1. orthorhombic Cu$_2$SnSe$_2$Te (Cmc2$_1$), at p = 0.5 GPa: hybrid DFT (HSE06) calculated direct band gap 0.475 eV
2. orthorhombic Cu$_2$SnSiP$_4$ (Ama2): PET-OMAD-S (machine-learned potential) average volume per atom 19 A^3/atom
3. orthorhombic CuSbTe$_2$ (Cmmm): DFT (PBEsol) DOS within ~0.2 eV of E$_F$ 0.486 states/eV per atom
4. Co4AgAl5 (P4/mmm): hybrid DFT (HSE06) calculated energy gap 0.0 eV
5. monoclinic Cs$_2$K$_2$Zn$_4$Sb$_3$P (Cm): hybrid DFT (HSE06) lattice parameter a 23.91 Å, unit cell dimension b 4.460 Å, lattice constant c 7.731 Å, theoretical density 4.263 g/cm³, average nearest-neighbour interatomic distance 2.926 Å, β (conventional cell) 108.8 deg
6. monoclinic Sc$_3$CoRh$_2$Pt$_6$ intermetallic (C2/m): DFT (r2SCAN) net spin moment 0.2 μ_B/atom
7. hexagonal tantalum molybdenum nitride TaMoN$_2$ (P$\bar{6}$m2): DFT (r2SCAN) DOS within ~0.2 eV of E$_F$ 0.461 states/eV per atom, average electron speed at the Fermi level 4.683 10⁵ m/s, isotropic shear modulus μ (Hill approximation) 197.7 GPa, aggregate Young's modulus Y (VRH) 500.9 GPa, second-order elastic constant C$_{11}$ 632.5 GPa, second-order elastic constant C$_{12}$ 178.0 GPa
8. tetragonal IrCo$_8$ intermetallic (I4/mmm): DFT (PBEsol) average volume per atom 11 A^3/atom
9. Nb2PdSe4 (C2/m), on the lattice of Nb2PdTe4: HISS (remark: doubtful: a control may not isolate what it is meant to, or may not be quite as described) DOS within ~0.2 eV of E$_F$ 0.162 states/eV per atom
10. BaMg2LaCo (P4/mmm): N12-SX DOS within ~0.2 eV of E$_F$ 0.450 states/eV per atom
11. Sn2SiSe3S (Cc): hybrid DFT (HSE06) average volume per atom 29 A^3/atom
12. trigonal InGa$_7$Te$_2$Se$_6$ (P3m1), at p = 4 GPa: HSE06+D3(BJ) calculated direct band gap 0.881 eV
13. hexagonal rubidium potassium sodium antimonide RbKNaSb (P6$_3$mc): PET-MAD-S 1.6 (machine-learned potential) average volume per atom 40 A^3/atom
14. orthorhombic hafnium vanadium titanium oxide Hf$_2$VTiO$_8$ (C222): DFT (r2SCAN) DOS within ~0.4 eV of E$_F$ 0.263 states/eV per atom, spin polarization ratio near the Fermi energy 99.49 %, maximum local spin moment 1.014 μB
15. monoclinic Bi$_2$YS$_4$Cl (C2/m), lattice fixed to that of Bi$_2$InS$_4$Cl: DFT (r2SCAN) calculated energy gap 2.0 eV
16. As2Se3 (C2/m): MS-B86bl (remark: doubtful) directional harmonic mean hole mass ⟨1/m$_h$*⟩⁻¹ 0.507 mₑ